DFT results

Crystal  System  Method  Remark  Quadrupole coupling C_Q of ¹⁷O [MHz]
amorphous In-Zn oxide (In:Zn = 1:3)  O atom (bonded to 2 In and 2 Zn; 3.57 Å from the defect) at an O vacancy (charge +2; the missing O was bonded to 1 In and 4 Zn; nearest metals Zn at 2.0 Å, Zn at 2.0 Å, In at 2.3 Å, Zn at 2.8 Å and Zn at 2.9 Å)  LAK on r2SCAN geometries  such values missed their lab check; a learned potential made the glass  -1.31